Calculated properties

* FeCoNi<sub>2</sub>(110) surface in Pmmm, orthorhombic, 4.0 Å film: DFT-PBE (remark: doubtful: it includes the strain energy of another functional's geometry) E<sub>surf</sub> 1.9 J/m2
* W<sub>2</sub>Mo(001) surface in I4/mmm, tetragonal, 18.9 Å film: BLYP (remark: doubtful: it includes the strain energy of another functional's geometry) E<sub>surf</sub> 3.4 J/m2